Simulation summary

When the (11-20) surface of Mg3ZnO4 [R-3m] (7.5 Å film) is calculated with PBE (remark: doubtful: it includes the strain energy of another functional's geometry), the surface energy per unit area is 2.11 J/m².
When the (11-20) surface plane of hexagonal Cu1 Ni1 [P-6m2] (4.9 Å film) is calculated with SevenNet-0 (machine-learned potential), the surface energy per unit area is 1.74 J/m².
When the (11-20) surface plane of trigonal C1 Hf1 W1 [P3m1] (6.2 Å film) is calculated with PW91 (remark: doubtful: it includes the strain energy of another functional's geometry), the surface energy per unit area is 3.08 J/m².
When the (1 0 0) surface plane of orthorhombic Si2 Ti1 Zr1 [Pmn21] (3.7 Å film) is calculated with PET-OMAD-S (machine-learned potential), the surface energy per unit area is 2.09 J/m².
When the (11-20) surface plane of rhombohedral K1 S2 Y1 [R-3m] (4.1 Å film) is calculated with PBE, the surface energy per unit area is 0.49 J/m².
When the (10-10) surface plane of hexagonal N1 Ta1 [P-62m] (12.0 Å film) is calculated with PET-OMat-S (machine-learned potential), the surface energy per unit area is 2.12 J/m².
When the (1 1 0) surface plane of cubic Na3Bi (8.1 Å film) is calculated with PBEsol+D3(BJ) (remark: doubtful: it includes the strain energy of another functional's geometry), the surface energy per unit area is 0.64 J/m².
We ran revPBE on the (0 0 1) surface plane of tetragonal Ag1 As1 Fe1 [P4/nmm] (6.1 Å film) (remark: doubtful: it includes the strain energy of another functional's geometry) and found that its surface energy per unit area is 0.55 J/m².
When the (11-20) surface plane of rhombohedral C2 Si1 V1 [R3m] (6.2 Å film) is calculated with LDA (remark: doubtful: it includes the strain energy of another functional's geometry), the surface energy per unit area is 2.57 J/m².
We ran PBEsol on the (010) surface of Ca6AuMg [C2/m] (8.7 Å film) (remark: doubtful: it includes the strain energy of another functional's geometry) and found that its surface energy per unit area is 0.40 J/m².
When the (100) surface of Ni2AlBi [Pmn21] (3.9 Å film) is calculated with LDA, the surface energy per unit area is 1.29 J/m².
When the (10-10) surface plane of hexagonal Co1 Rh1 [P63/mmc] (4.5 Å film) is calculated with WC (remark: doubtful: it includes the strain energy of another functional's geometry), the surface energy per unit area is 2.45 J/m².
We ran PET-OMat-S (machine-learned potential) on the (100) surface of CeCo2Si2 [I4/mmm] (5.8 Å film) and found that its surface energy per unit area is 1.78 J/m².
We ran r2SCAN+rVV10 on the (1 1 0) surface plane of cubic N1 V1 [F-43m] (7.7 Å film) (remark: doubtful: it includes the strain energy of another functional's geometry) and found that its surface energy per unit area is 1.90 J/m².
When the (0 1 0) surface plane of MnP-type PdGe [Pnma] (7.1 Å film) is calculated with optB88-vdW (remark: doubtful: it includes the strain energy of another functional's geometry), the surface energy per unit area is 1.31 J/m².
We ran r2SCAN on the (0001) surface plane of trigonal Te [P3121] (13.9 Å film) (remark: doubtful: it includes the strain energy of another functional's geometry) and found that its surface energy per unit area is 0.60 J/m².